Compound, Space group, System, Method, net unpaired spin on all nitrogen atoms combined [electrons], net unpaired spin on all oxygen atoms combined [electrons], net unpaired spin on all yttrium atoms combined [electrons], net unpaired spin on all zirconium atoms combined [electrons]
monoclinic O2Zr, P21/c, "pair made of N at the O position and Y at the Zr position, q = +1, S = 1/2, 3-fold coordinated O site with a mean Zr–O distance of 2.09 Å, approximate C1 symmetry", HSE06 hybrid DFT, 0.78, 0.22, 0.00, 0.01